an extra Hf atom in amorphous Si3N4 (mean over cells' lowest sites) was studied in HSE06 on r2SCAN geometries (remark: not checked against measurements; a learned potential made the glass; the guest binds to a flaw of the glass in some cells), where its transition level (4+/2+) above Ev equals 1.35 eV and its transition level (2+/0) above Ev equals 1.75 eV.
Within hybrid DFT (HSE06), a vacancy of Ti in tetragonal SrTiO3 (space group I4/mcm) (net spin 1 μB at charge -1 and 0 μB at charge -2, in a metastable form at charge -1) (remark: one charge is never the lowest (negative U); depends on the cell's size; the host itself traps this carrier about as well; may include a distortion of the host itself) is found to have a double acceptor level (−/2−) above Ev of 0.49 eV and a double acceptor level (−/2−) below Ec of 2.87 eV.